Calculations on orthorhombic YBi5 in Cmmm with r2SCAN+rVV10 yield an imaginary part of the interband dielectric function at 3 eV of 13 and an imaginary part of the interband dielectric function at 5 eV of 6.1.

With r2SCAN meta-GGA, we obtain for L13 Pt3Cu an imaginary part of the interband dielectric function at 0.5 eV of 109, an imaginary part of the interband dielectric function at 0.75 eV of 59, an imaginary part of the interband dielectric function at 1 eV of 37, an imaginary part of the interband dielectric function at 1.25 eV of 28, an imaginary part of the interband dielectric function at 1.5 eV of 24 and an imaginary part of the interband dielectric function at 2 eV of 18.

With r2SCAN meta-GGA, we obtain for cubic Mg7Au in Fm-3m an imaginary part of the interband dielectric function at 0.5 eV of 98, an imaginary part of the interband dielectric function at 0.75 eV of 93, an imaginary part of the interband dielectric function at 1 eV of 39, an imaginary part of the interband dielectric function at 1.25 eV of 31, an imaginary part of the interband dielectric function at 1.5 eV of 25 and an imaginary part of the interband dielectric function at 2 eV of 11.

Calculations on rhombohedral Fe3Sn2S2 in R-3m with r2SCAN meta-GGA yield an imaginary part of the interband dielectric function at 3 eV of 12 and an imaginary part of the interband dielectric function at 5 eV of 8.8.

With r2SCAN meta-GGA, we obtain for orthorhombic Mg6Ir in Cmcm an imaginary part of the interband dielectric function at 3 eV of 9.6 and an imaginary part of the interband dielectric function at 5 eV of 2.7.

With r2SCAN meta-GGA, we obtain for Zr10IrSb5 in I422 an imaginary part of the interband dielectric function at 0.5 eV of 71, an imaginary part of the interband dielectric function at 0.75 eV of 55, an imaginary part of the interband dielectric function at 1 eV of 42, an imaginary part of the interband dielectric function at 1.25 eV of 31, an imaginary part of the interband dielectric function at 1.5 eV of 25 and an imaginary part of the interband dielectric function at 2 eV of 15.

Calculations on monoclinic Sr3InO in C2/c with r2SCAN+rVV10 yield an imaginary part of the interband dielectric function at 3 eV of 4.9 and an imaginary part of the interband dielectric function at 5 eV of 3.4.

With r2SCAN+rVV10, we obtain for monoclinic CoPd2Te6 in C2/m an imaginary part of the interband dielectric function at 0.5 eV of 66, an imaginary part of the interband dielectric function at 0.75 eV of 56, an imaginary part of the interband dielectric function at 1 eV of 47, an imaginary part of the interband dielectric function at 1.25 eV of 37, an imaginary part of the interband dielectric function at 1.5 eV of 32 and an imaginary part of the interband dielectric function at 2 eV of 23.

With r2SCAN meta-GGA, we obtain for Hf3Mo3AsP2 in P-62m an imaginary part of the interband dielectric function at 3 eV of 20 and an imaginary part of the interband dielectric function at 5 eV of 10.

Calculations on Ag5CuSe4 in Immm with r2SCAN meta-GGA yield an imaginary part of the interband dielectric function at 3 eV of 10 and an imaginary part of the interband dielectric function at 5 eV of 7.2.

Calculations on LaAgAu in Immm with r2SCAN meta-GGA yield an imaginary part of the interband dielectric function at 0.5 eV of 50, an imaginary part of the interband dielectric function at 0.75 eV of 44, an imaginary part of the interband dielectric function at 1 eV of 39, an imaginary part of the interband dielectric function at 1.25 eV of 34, an imaginary part of the interband dielectric function at 1.5 eV of 21 and an imaginary part of the interband dielectric function at 2 eV of 7.5.

With r2SCAN meta-GGA, we obtain for orthorhombic CeIr2B2 in Fddd an imaginary part of the interband dielectric function at 3 eV of 18 and an imaginary part of the interband dielectric function at 5 eV of 8.6.